Compound	Space group	Case	Functional	Remark	Theoretical VBM–CBM gap [eV]	measured
Bi$_3$Sb$_3$SeS$_2$Te$_6$	-	two-dimensional structure	HSE06@PBE	-	1.27	-
Ga4Al4N7P	Cm	-2.4% biaxial strain in the (010) plane	DFT (PBEsol)	-	0.36	-
Au$_5$CuSn$_6$	P-3m1, trigonal	(0001)-plane biaxial strain: +1.6%, cell clamped out of plane	r2SCAN meta-GGA	-	0.00	-
Ni$_3$Cu$_3$Sn$_2$	Pmm2, orthorhombic	(001)-plane biaxial strain: +2.4%, cell clamped out of plane	DFT-LDA	-	0.00	-
TiMoS$_4$	P2/m, monoclinic	+1% (001) biaxial strain	PBE+D3(BJ)	-	0.00	-
Mg$_2$ZrTiO$_6$	P4/mmm, tetragonal	-	r2SCAN+rVV10	-	1.81	-
Pt3NiGe2Si2	Pm	+4.5% shear strain between [010] and [100]	DFT (PBE)	-	0.00	-
PbTi2SnO6	P4/mmm	-	PBE+rVV10L	-	1.00	-
LiAgGa$_2$S$_4$	I-42m, tetragonal	+2.4% (001) biaxial strain	DFT (PBE)	-	1.37	-
Cd$_5$ZnSSe$_5$	Cm, monoclinic	uniaxially strained by +2.4% along [010], zero transverse strain	HSE06@PBE	-	1.40	-
CSi3	P21/m	-	optB88-vdW	-	0.00	-
Cu$_2$GePSb	P4mm, tetragonal	-	DFT (PBE)	-	0.00	-
Cu2OSe	P-6m2	-	HSE06 hybrid DFT	-	0.00	-
Nb4CP3	Pmmm	-	rSCAN	-	0.00	-
2H-tungsten diselenide	-	P = 6 GPa	DFT-LDA	-	0.52	WSe2 (P63/mmc): band gap 1.2 eV (n-type)
SnSi$_5$Ge$_6$	Pm, monoclinic	uniaxially strained by +1.6% along [100], zero transverse strain	DFT (PBE)	doubtful: the gap is so narrow that the bands may be crossed or inverted	0.09	-